loss of a C atom from CH3C* to the Co/Si-terminated CoSi2(110) surface, leaving CH3* + C*
functional: RPBE//rev-vdW-DF2
remark: not checked against measurements
reaction energy relative to isolated adsorbed species, without coadsorbate interactions: 0.82 eV

β-Si3N4(0001) (θ_F = 6.0 nm⁻², θ_NH = 6.0 nm⁻²), etch step (*N)SiF3 + Cl(g) → *N• + SiClF3(g) (Cl• breaking the last Si-N back bond, from the Si side; once the site has reacted with 2 HF), 1.50 nm² cell
functional: HSE06-D3(BJ)//r2SCAN+rVV10 with a CCSD(T) cluster correction
remark: not checked against measurements; without the halogen atom's spin-orbit coupling
energy of the separated products relative to the separated reactants: 0.42 eV
reaction energy from the separated reactants to the adsorbed products, before desorption: 0.05 eV

loss of one O atom from adsorbed CO2 to the Si/Ti-terminated Ti5Si3(0001) surface, leaving CO* and O*
functional: rev-vdW-DF2
remark: not checked against measurements; the program warned about an electronic state; an adsorbed atom has sunk below the surface
reaction energy relative to isolated adsorbed species, without coadsorbate interactions: -3.10 eV

loss of one Cl atom from adsorbed Al(C2H5)2Cl to the Al/Ru-terminated RuAl(110) surface, leaving Al(C2H5)2* and Cl*
functional: r2SCAN+rVV10//rev-vdW-DF2
remark: this method puts whole depositions too far uphill; the slab's lower magnetic state isn't used
reaction energy relative to isolated adsorbed species, without coadsorbate interactions: 0.16 eV

hydroxylated monoclinic HfO2(-111), with 2.3 terminal OH and 2.3 bridging OH per nm², reaction O-H* + AlBr3 → O-AlBr2* + HBr (first ligand exchange), 1.31 nm² cell
functional: rev-vdW-DF2//r2SCAN+rVV10
remark: not checked against measurements
reaction energy at the best site found, after byproduct desorption and relative to the separated reactants: -1.95 eV

the reaction Co(CO)4* + O* → Co(CO)3* + CO2* on Co(0001)
functional: r2SCAN+rVV10//rev-vdW-DF2
remark: this method puts whole depositions too far uphill; a ligand is bound by another atom than usual; its magnetic state may differ from rev-vdW-DF2's
reaction energy relative to isolated adsorbed species, without coadsorbate interactions: 0.93 eV

amorphous In2O3, reaction In-O + HBr → In-Br + H-O of one molecule with one In-O bond, at one 2.23 Å bond picked as typical, with the attacked In bonded to 6 O, and the leaving O to 4 In at angles of 101°, 103° and 114° to the bond
functional: r2SCAN on r2SCAN+rVV10 geometries
remark: the same calculation in r2SCAN+rVV10 missed its lab check on reaction energies; a learned potential made the glass; other bonds change too; the search is unsure in glasses with a metal; the molecule falls apart with no barrier; the attacked bond doesn't fully break; the gap nearly closes, so one determinant may be unreliable
E(product) − E(empty glass) − E(free molecule): 1.96 eV

elementary step CH3CH2OH* → CH3CH2O* + H* on F-covered Ru(0001) with 11.8 preadsorbed F atoms per nm², 1.02 nm² cell
functional: rev-vdW-DF2
remark: not checked against measurements
reaction energy relative to isolated adsorbed species, without coadsorbate interactions: 0.97 eV

the reaction SiBr2Cl* → SiBrCl* + Br* on Si/Ti-terminated C54-TiSi2(131) (axes a < b < c)
functional: optB88-vdW//rev-vdW-DF2
remark: not checked against measurements
reaction energy relative to isolated adsorbed species, without coadsorbate interactions: -1.15 eV

dissociation of adsorbed CHCHCCHCH2CHC into adsorbed CCHCH2CHCCHC and H on Pt(111)
functional: rev-vdW-DF2
remark: not checked against measurements
reaction energy relative to isolated adsorbed species, without coadsorbate interactions: 0.22 eV

CH3CH(CH3)NCHCHNC(CH2)CH3_ads → CH3C(CH2)NCHCHNC(CH3)CH3_ads + H_ads on aluminum-terminated NiAl(100)
functional: rev-vdW-DF2
remark: not checked against measurements
reaction energy relative to isolated adsorbed species, without coadsorbate interactions: -0.24 eV

the reaction SiH3Cl* → SiH2Cl* + H* on Ni/Si-terminated NiSi(111) precovered with 1.9 Me-amd per nm², 1.54 nm² cell, Me-amd: N,N'-dimethylacetamidinate
functional: RPBE//rev-vdW-DF2
remark: not checked against measurements; an adsorbed state may be short-lived; the layer rearranges into a higher form than its reference, and a lower one may exist; the search may have missed a lower arrangement of the layer
reaction energy relative to isolated adsorbed species, without coadsorbate interactions: -1.30 eV

dissociation of Mo(NH2)(PF3)5* into Mo(NH2)(PF3)4* and PF3* on Mo/N-terminated β-Mo2N(001)
functional: RPBE//rev-vdW-DF2
remark: this method puts whole depositions too far uphill
reaction energy relative to isolated adsorbed species, without coadsorbate interactions: -1.18 eV

bond scission in adsorbed CHCCHC to give 2 CHC* on Rh(100)
functional: optB88-vdW//rev-vdW-DF2
remark: not checked against measurements
reaction energy relative to isolated adsorbed species, without coadsorbate interactions: -0.22 eV

amorphous SiOₓ with x = 1.75 (modelled as Si40O70), reaction Si-Si + HBr → Si-Br + H-Si of one molecule with one Si-Si bond, at one 2.35 Å bond picked as typical, with the attacked Si bonded to 3 O and 1 Si, and the leaving Si to 3 O and 1 Si at angles of 106°, 109° and 117° to the bond
functional: r2SCAN on r2SCAN+rVV10 geometries
remark: the same calculation in r2SCAN+rVV10 missed its lab check on reaction energies; the glass is a bond-switching model; other bonds change too
E(product) − E(empty glass) − E(free molecule): 1.22 eV

the reaction C6H6* → cyclo[CCHCHCHCHCH]* + H* on Si-terminated tetragonal WSi2(112) precovered with 14.5 Si per nm², 1.24 nm² cell
functional: RPBE//rev-vdW-DF2
remark: not checked against measurements; the layer rearranges into a lower form than its reference; an adsorbed state may be short-lived; the surface itself rearranges; the search may have missed a lower arrangement of the layer
reaction energy relative to isolated adsorbed species, without coadsorbate interactions: -1.01 eV

reaction Al(C2H5)2(EtCp)* → Al(C2H5)(EtCp)* + C2H5* on Al-terminated Ni2Al3(10-11)
functional: r2SCAN+rVV10//rev-vdW-DF2
remark: this method puts whole depositions too far uphill; an adsorbate's ring lies on the surface, and has nearly left its metal
reaction energy relative to isolated adsorbed species, without coadsorbate interactions: -0.51 eV

the reaction cyclo[CH2CH2CH2CHCH2CH2CHCH]* → cod* + H* on Al/Cu-terminated η2-CuAl(001) (axes b < c < a), cod: 1,5-cyclooctadiene
functional: rev-vdW-DF2
remark: not checked against measurements
reaction energy relative to isolated adsorbed species, without coadsorbate interactions: 0.46 eV

reaction H2* + Br* → HBr* + H* on Sc/Si-terminated ScSi(010) (axes c < a < b)
functional: rev-vdW-DF2
remark: not checked against measurements
reaction energy relative to isolated adsorbed species, without coadsorbate interactions: 2.04 eV

reaction Mo(PF3)* → Mo* + PF3* on Si-terminated hexagonal MoSi2(10-11)
functional: r2SCAN+rVV10//rev-vdW-DF2
remark: this method puts whole depositions too far uphill
reaction energy relative to isolated adsorbed species, without coadsorbate interactions: 0.33 eV

m-ZrO2(-111), clean surface, ligand transfer O* + BF3 → O-BF2* + F*, which hands F to a top Zr atom (originally bonded to 6 O), 1.33 nm² cell
functional: r2SCAN+rVV10
remark: not checked against measurements; the ligand ends on another atom
reaction energy referenced to the separated reactants: -2.20 eV
reaction energy ΔE = E(product) − E(separated reactants), most favorable site found: -2.40 eV

bare anatase TiO2(101), reaction SiH3* → SiH2* + H* (further dissociation; following SiH3(NiPr2) → SiH3* + NiPr2*; the grafted Si is bonded to one O of the surface), 1.16 nm² cell
functional: HSE06-D3(BJ)//r2SCAN+rVV10
remark: not checked against measurements
energy of the products relative to the reactants: 0.93 eV
ΔE_rxn, product at the best site found: 0.00 eV

amorphous As2Se3, reaction Se-Se + HCl → Se-Cl + H-Se of one molecule with one Se-Se bond, at one 2.33 Å bond picked as typical, with the attacked Se bonded to 1 Se and 1 As, and the leaving Se to 1 Se and 1 As at an angle of 108° to the bond
functional: r2SCAN+rVV10
remark: this method missed its lab check on reaction energies; a learned potential made the glass; includes a settling of the glass itself
E(product) − E(empty glass) − E(free molecule): 0.22 eV

amorphous Hf2Si2O5N2, reaction Hf-O + HBr → Hf-Br + H-O of one molecule with one Hf-O bond, at one 2.01 Å bond picked for a low transition state, with the attacked Hf bonded to 5 O and 1 N, and the leaving O to 1 Si and 2 Hf at angles of 94° and 162° to the bond
functional: PBE0-D3(BJ) on r2SCAN+rVV10 geometries
remark: the same calculation in r2SCAN+rVV10 missed its lab check on reaction energies; a learned potential made the glass; other bonds change too; the search is unsure in glasses with a metal; the molecule falls apart with no barrier
E(product) − E(empty glass) − E(free molecule): -0.08 eV